Computed values

## AlSb (F-43m), +1% uniaxial strain along [110]
PET-MAD-S 1.6 (machine-learned potential) results
energy relative to the unstrained cell: 0.573 meV/atom
uniaxial stress, positive in tension: 0.662 GPa

## Mg4SSe3 (Pm-3m), -0.5% uniaxial strain along [001]
PET-OMat-S (machine-learned potential) results
volume: 20.1 Å³ per atom

## LaYCu2S4 (No. 164), under biaxial strain of +1.5% in the (11-20) plane, other dimensions fixed
r2SCAN results
remark: without LO-TO splitting
highest zone-center phonon: 410 cm⁻¹

## Cs2SrGe2Se2S2 (No. 12), lattice parameters set to Cs2SrSn2Se2S2 values
DD-PBE0 results
theoretical smallest direct gap: 2.047 eV

## Ca4MgTe4S (No. 71)
HSE06 results
density: 4.098 g/cm³
mean distance to the nearest neighbour: 2.987 Å
lattice constant a: 4.283 Å
lattice constant b: 6.292 Å
lattice constant c: 21.86 Å
mean distance from S to its 6 nearest neighbours: 2.952 Å

## CsRbNa2S2 (P4mm)
WC results
lowest optical phonon at the zone centre (negative if imaginary): 59.93 cm⁻¹

## Cs3LaIn2S6 (No. 8)
r2SCAN results
remark: without LO-TO splitting
highest zone-center phonon: 273 cm⁻¹

## Hf3SSe5 (No. 157)
r2SCAN+D3(BJ) results
hole mass (harmonic mean over directions): 0.347 m_e
highest zone-centre vibration of the computed cell: 293.0 cm⁻¹